First-principles data

Crystal  System  Functional  Remark  Thermodynamic threshold energy at 0 K [eV]
the gas-phase dissociative electron attachment e⁻ + 1,2,4,5-C6H2F4 → C6H2F3⁻ (SMILES Fc1[c]cc(F)c(F)c1) + F  parent molecule: 1,2,4,5-tetrafluorobenzene  PBE0-D3(BJ)//ωB97X-D3(BJ)  not checked against measurements  3.25
gas-phase dissociative ionization e⁻ + IrCp(py) → Ir(py)⁺ + Cp + 2 e⁻  py: pyridine  ωB97M-V//ωB97X-D3(BJ)  not checked against measurements  11.47
electron-impact fragmentation of Nb(NH2)4 gas into the positive ion Nb(NH2)3⁺ and the negative ion NH2⁻  -  ωB97M-V//ωB97X-D3(BJ)  not checked against measurements  9.09
Si(NH2)⁻ formation through loss of neutral NH2 in DEA to gaseous Si(NH2)2  -  ωB97M-V//ωB97X-D3(BJ)  not checked against measurements; a ground state's spin is unsure  4.41
gas-phase negative ion formation via e⁻ + ClF3 → ClF2 + F⁻  -  ωB97M-V//ωB97X-D3(BJ)  not checked against measurements  -1.32
the gas-phase dissociative electron attachment e⁻ + TeO2Br → TeOBr + O⁻  -  CCSD(T)//ωB97X-D3(BJ)  not checked against measurements  1.09
process RuO(OH)(g) + e⁻ → Ru(OH)(g) + O⁺(g) + 2e⁻  -  CCSD(T)//ωB97X-D3(BJ)  not checked against measurements; some of this molecule's thresholds have a large triples correction; a ground state's spin is unsure  19.05
gas-phase dissociative ionization e⁻ + MoCp2F2 → MoCp2F + F⁺ + 2 e⁻  -  r²SCAN-D4//ωB97X-D3(BJ)  not checked against measurements  21.66
gas-phase ion-pair formation e⁻ + AlMe2F → AlMe2⁺ + F⁻ + e⁻  -  PBE0-D3(BJ)//ωB97X-D3(BJ)  not checked against measurements  9.63
O⁻ formation from gaseous Ti(O)H2 by electron-induced ion-pair dissociation, leaving a rearranged TiH2⁺ fragment  -  B2GP-PLYP-D3(BJ)//ωB97X-D3(BJ)  not checked against measurements  12.67
loss of neutral OH on electron ionization of gas-phase Os(OH) to leave Os⁺ and 2 free electrons  -  PBE0-D3(BJ)//ωB97X-D3(BJ)  not checked against measurements; includes a large, rough spin-orbit shift  11.90
the gas-phase dissociative ionization e⁻ + SnMeF2 → SnMeF⁺ + F + 2 e⁻  -  PBE0-D3(BJ)//ωB97X-D3(BJ)  not checked against measurements  12.11
gas-phase dissociative electron attachment e⁻ + AsMe2(iPr) → AsMe2 + iPr⁻  -  r²SCAN-D4//ωB97X-D3(BJ)  not checked against measurements  2.68
the gas-phase dissociative ionization e⁻ + nPrNH2 → nPr + NH2⁺ + 2 e⁻  parent molecule: propylamine  PBE0-D3(BJ)//ωB97X-D3(BJ)  -  14.59
the gas-phase ion-pair formation e⁻ + HfF4(AsH3) → HfF4⁻ + AsH3⁺ + e⁻  -  B2GP-PLYP-D3(BJ)//ωB97X-D3(BJ)  not checked against measurements  9.67
gas-phase ion-pair formation e⁻ + SnMe3(OSiH3) → SnMe2(OSiH3)⁺ + CH3⁻ + e⁻  -  r²SCAN-D4//ωB97X-D3(BJ)  not checked against measurements  9.58
the gas-phase ion-pair formation e⁻ + Ru(CO)(CNMe) → Ru(CNMe)⁻ + CO⁺ + e⁻  CNMe: methyl isocyanide  CCSD(T)//ωB97X-D3(BJ)  not checked against measurements; some of this molecule's thresholds have a large triples correction; a ground state's spin is unsure; spin-contaminated  14.97
gas-phase dissociative ionization e⁻ + TaF5(PMe3) → TaF4(PMe3) + F⁺ + 2 e⁻  -  B2GP-PLYP-D3(BJ)//ωB97X-D3(BJ)  not checked against measurements  23.64
gas-phase dissociative electron attachment e⁻ + SiMe2Cl → SiMe2⁻ + Cl  -  ωB97M-V//ωB97X-D3(BJ)  not checked against measurements  3.37
electron-induced heterolytic cleavage SiF3Br → SiF3⁺ + Br⁻ in the gas phase  -  B2GP-PLYP-D3(BJ)//ωB97X-D3(BJ)  not checked against measurements  10.05
Cl-loss channel forming CF2I⁻ in DEA to gaseous CF2ClI  -  B2GP-PLYP-D3(BJ)//ωB97X-D3(BJ)  not checked against measurements  0.89
gas-phase dissociative electron attachment e⁻ + ZrF4(PMe3) → ZrF4⁻ + PMe3  -  B2GP-PLYP-D3(BJ)//ωB97X-D3(BJ)  not checked against measurements  0.41
gas-phase dissociative ionization e⁻ + SiEt(OMe)3 → Si(OMe)3⁺ + C2H5 + 2 e⁻  -  B2GP-PLYP-D3(BJ)//ωB97X-D3(BJ)  not checked against measurements  9.86
the gas-phase dissociative ionization e⁻ + CuCl(NH2) → Cu(NH2)⁺ + Cl + 2 e⁻  -  ωB97M-V//ωB97X-D3(BJ)  not checked against measurements; the double hybrid and the other functionals disagree  11.37
the gas-phase dissociative ionization e⁻ + Si(SiH3)F → Si(SiH3)⁺ + F + 2 e⁻  -  PBE0-D3(BJ)//ωB97X-D3(BJ)  not checked against measurements  13.54
process InHCl2(g) + e⁻ → InCl2(g) + H⁺(g) + 2e⁻  -  B2GP-PLYP-D3(BJ)//ωB97X-D3(BJ)  not checked against measurements  16.32
process BCl3(OH2)(g) + e⁻ → BCl2(OH2)(g) + Cl⁺(g) + 2e⁻  -  ωB97M-V//ωB97X-D3(BJ)  not checked against measurements  18.06
gas-phase dissociative electron attachment e⁻ + Ga(tBu)3 → Ga(tBu)2⁻ + tBu  -  ωB97M-V//ωB97X-D3(BJ)  not checked against measurements  1.37
the gas-phase dissociative electron attachment e⁻ + Nb(NtBu)(NEt2) → Nb(NEt2)⁻ + NtBu  -  r²SCAN-D4//ωB97X-D3(BJ)  not checked against measurements; a ground state's spin is unsure  4.61
e + Fe(O2CH) → Fe+ + O2CH- + e (ion-pair production, gas phase)  -  ωB97M-V//ωB97X-D3(BJ)  not checked against measurements; a ground state's spin is unsure  8.17
the gas-phase dissociative electron attachment e⁻ + Ru(CO)2(PF3) → Ru(CO)(PF3)⁻ + CO  -  PBE0-D3(BJ)//ωB97X-D3(BJ)  not checked against measurements  0.18
the gas-phase dissociative ionization e⁻ + MoH4 → MoH3 + H⁺ + 2 e⁻  -  B2GP-PLYP-D3(BJ)//ωB97X-D3(BJ)  not checked against measurements  15.97